First-principles data

With r2SCAN, we obtain for wurtzite GaN with Zn on 6.25% of the cation sites and compensating vacancies on 2.08% of the N sites (stress-free, one quasi-random Ga45Zn3N47 cell) (remark: the same calculation in r2SCAN+rVV10 missed its lab check) an optical permittivity perpendicular to c of 5.61 and an optical permittivity along c of 5.79. Calculations on one niobium atom on free-standing graphene with a six-atom hole (one ring) whose 6 rim atoms each carry one fluorine atom (at the saddle point for penetration through the sheet) with r2SCAN+rVV10 yield a distance from the sheet's mid-plane of 1.82 Å, a Bader charge of Nb of 1.27 e, a Hirshfeld moment of Nb of 2.05 μB, a net spin moment of 3 μB, a shortest Nb-C distance of 2.05 Å and a shortest Nb-F distance of 2.07 Å. With ωB97M-V without VV10//ωB97X-D3(BJ), we obtain for gaseous IrBr(CO) (name: bromo(carbonyl)iridium) (remark: not checked against measurements) a mean static electronic polarizability of 11.6 Å³. Calculations on Cl⁺ fragment ion production via e⁻ + PFCl → PF + Cl⁺ + 2e⁻ in the gas phase with ωB97M-V//ωB97X-D3(BJ) (remark: not checked against measurements) yield a thermochemical threshold energy at 0 K of 16.58 eV. With ωB97M-V//ωB97X-D3(BJ), we obtain for the reactant complex of the gas-phase reaction MoOF4 + SiF(OH)(OSiH3)2 → MoO(OSiF(OSiH3)2)F3 + HF (singlet; second reactant: a molecular model of a silanol beside a fluoride; surface modeled: silica) (remark: not checked against measurements) an enthalpy at 298 K relative to the separated reactants of -71.7 kJ/mol. Calculations on tetragonal (P42/nmc) Hf0.5Zr0.5O2:Ca with Ca at a cation-site fraction of 6.25% and compensating V_O at an O-site fraction of 3.12% (in-plane cell vectors of the polar phase's (111) plane scaled by -2% biaxial strain, own orientation of lowest energy, one special quasi-random Hf15Zr15Ca2O62 cell) with HSE06 on r2SCAN+rVV10 geometries (remark: not checked against measurements; the tetragonal cell is distorted, and is tetragonal only on average) yield a calculated band gap (counting any defect levels) of 5.40 eV. With rev-vdW-DF2, we obtain for the band of the O-H stretch of OH bonded to three Mg (12 modes per cell) on hydroxylated MgO(111), with 13.1 bridging OH per nm² (computational cell 0.9 nm² in area) (remark: not checked against measurements) an infrared intensity (per cell, field normal to the surface) of 18 km/mol. With r2SCAN, we obtain for the asymmetric 96° grain boundary (1 -13 4)/(-1 5 5) in C49 ZrSi2 a radius of the largest interstitial hole, to the nearest nucleus of 2.29 Å. Calculations on the unimolecular decomposition of VO2Cl(g) to VOCl(g) and O(g) with r2SCAN-D4//ωB97X-D3(BJ) (remark: not checked against measurements) yield a bond dissociation energy at 0 K of 6.01 eV. With PBE0-D3(BJ)//ωB97X-D3(BJ), we obtain for the gas-phase ion-pair formation e⁻ + Si(CH2tBu)(OMe)3 → Si(CH2tBu)(OMe)2⁺ + OCH3⁻ + e⁻ (remark: not checked against measurements) a thermochemical threshold energy at 0 K of 9.24 eV. With r2SCAN + Boltzmann transport with a constant mean free path, we obtain for La2RhIn8 in P4/mmm (r2SCAN-optimized geometry) (remark: not checked against measurements) a transverse orbital magnetoresistance Δρ/ρ (averaged over three axes, with field times mean free path at 100 T nm) of 3.4 %, a transverse orbital magnetoresistance Δρ/ρ (averaged over three axes, with field times mean free path at 1000 T nm) of 69 %, a longitudinal orbital magnetoresistance Δρ/ρ (averaged over three axes, with field times mean free path at 100 T nm) of 1.6 % and a longitudinal orbital magnetoresistance Δρ/ρ (averaged over three axes, with field times mean free path at 1000 T nm) of 23 %. With r2SCAN+rVV10, we obtain for the reaction SiMe2(nBu)(NMe2) → SiMe2(nBu)* + NMe2* (SiMe2(nBu)(NMe2) = butyl(dimethylamino)dimethylsilane) on W(110) (clean surface) (1.13 nm² of surface per supercell) (remark: crowded by its periodic images) a Bader charge of the reacting W atom at the transition state of -0.01 e, a Bader charge of the reacting Si atom at the transition state of 2.15 e and a Bader charge of the reacting N atom at the transition state of -1.28 e.